Simulation summary

CuNiCo2 (P2_1/m) by EAM (force field) → volume 11.2 A^3/atom
GePBr (P63mc) by CHGNet 0.3.0+D3(BJ) (machine-learned potential) (remark: doubtful: it relaxed to a cell whose proportions differ from the given one's by over 8%) → volume 23.0 A^3/atom
BiBaK (F-43m) by DFT (LDA) → volume 45.3 A^3/atom
LuScSi (I4/mmm), -1% biaxial strain in the (001) plane by DFT (r2SCAN) → volume 21.4 A^3/atom